Calculated properties

W2Mo(001) surface (space group #69), 6.7 Å thick layer | PW91 | surface formation energy 3.21 J m-2
half-Heusler LiMgAs(110) surface, 11.0 Å thick layer | WC (remark: doubtful: it includes the strain energy of another functional's geometry) | surface formation energy 0.74 J m-2
body-centered cubic gold(111) surface, 13.1 Å thick layer | PBEsol | surface formation energy 1.23 J m-2; vs measured: Au (Fm-3m): mean surface energy 1.41 J/m² (near melting point)
GeSi3C3Sn(11-20) surface (space group #156), 5.1 Å thick layer | PET-OMAD-S (machine-learned potential) | surface formation energy 1.31 J m-2
wurtzite zinc monosulfide(10-10) surface (space group #186), 9.8 Å thick layer | PBE (remark: doubtful: it includes the strain energy of another functional's geometry) | surface formation energy 0.38 J m-2
Al2NP(11-20) surface (space group #156), 6.9 Å thick layer | PBEsol+D3(BJ) (remark: doubtful: it includes the strain energy of another functional's geometry) | surface formation energy 0.80 J m-2
CdSnSb2(11-20) surface (space group #160), 6.9 Å thick layer | PBE (remark: doubtful: it includes the strain energy of another functional's geometry) | surface formation energy 0.33 J m-2
C14 Laves phase MgZn2(10-10) surface, 13.4 Å thick layer | SevenNet-0 (machine-learned potential) | surface formation energy 0.65 J m-2
ilmenite-type magnesium metastannate(0001) surface, 4.8 Å thick layer | PBE | surface formation energy 0.81 J m-2
TaNbSb2(010) surface (space group #44), 7.4 Å thick layer | PBEsol | surface formation energy 1.90 J m-2
CoNi2Si6(10-10) surface (space group #164), 13.0 Å thick layer | LDA (remark: doubtful: it includes the strain energy of another functional's geometry) | surface formation energy 1.96 J m-2
Ruddlesden-Popper barium orthoplumbate(001) surface, 6.6 Å thick layer | PBEsol | surface formation energy 0.60 J m-2
PtPdGe2 (space group P21/m), (010) surface, 7.3 Å film | PBE (remark: doubtful: it includes the strain energy of another functional's geometry) | surface formation energy 1.14 J m-2
AgBi2S3Br (space group P21/m), (010) surface, 4.0 Å film | PBEsol | surface formation energy 0.25 J m-2
ruthenium ditelluride(001) surface (space group #205), 12.8 Å thick layer | SevenNet-0 (machine-learned potential) | surface formation energy 0.60 J m-2
ScAlN2 (space group I41/amd), (001) surface, 8.4 Å film | PET-MAD-S 1.6 (machine-learned potential) | surface formation energy 1.70 J m-2
rutile-type zinc(II) fluoride(110) surface, 6.7 Å thick layer | PBE (remark: doubtful: it includes the strain energy of another functional's geometry) | surface formation energy 0.31 J m-2
rock-salt TiN (space group Fm-3m), (001) surface, 4.2 Å film | PBE | surface formation energy 1.32 J m-2
rock-salt zinc monoxide(001) surface, 4.3 Å thick layer | PBE | surface formation energy 0.59 J m-2
Ga5As4Sb(11-20) surface (space group #160), 4.1 Å thick layer | PBE | surface formation energy 0.39 J m-2
MnGa(001) surface (space group #198), 4.7 Å thick layer | PET-OMat-S (machine-learned potential) | surface formation energy 1.05 J m-2
magnesium metasilicate(100) surface (space group #12), 5.2 Å thick layer | PBE | surface formation energy 0.87 J m-2
copper silver sulfide(010) surface (space group #63), 13.4 Å thick layer | LAK (remark: doubtful: it includes the strain energy of another functional's geometry) | surface formation energy 0.41 J m-2
In3Ga2As5(010) surface (space group #8), 4.2 Å thick layer | PBE | surface formation energy 0.37 J m-2
B1 magnesium selenide(110) surface, 11.7 Å thick layer | PET-MAD-S 1.6 (machine-learned potential) | surface formation energy 0.84 J m-2
Sc2Ni2SnTe(11-20) surface (space group #160), 8.6 Å thick layer | PET-OMat-S (machine-learned potential) | surface formation energy 1.23 J m-2
stage-1 LiC6(10-10) surface, 7.5 Å thick layer | PBEsol | surface formation energy 4.05 J m-2
MgPbO2(100) surface (space group #129), 8.0 Å thick layer | AM05 (remark: doubtful: it includes the strain energy of another functional's geometry) | surface formation energy 0.67 J m-2
CaSnO3 (space group Pnma), (001) surface, 5.6 Å film | PBE | surface formation energy 1.01 J m-2
PbAs2O6 (space group P-31m), (11-20) surface, 7.5 Å film | PBEsol (remark: doubtful: it includes the strain energy of another functional's geometry) | surface formation energy 0.79 J m-2
CrFeTe2(10-10) surface (space group #164), 3.5 Å thick layer | PBE (remark: doubtful: it includes the strain energy of another functional's geometry) | surface formation energy 0.43 J m-2
half-Heusler yttrium platinum antimonide(110) surface, 6.9 Å thick layer | LAK (remark: doubtful: it includes the strain energy of another functional's geometry) | surface formation energy 1.07 J m-2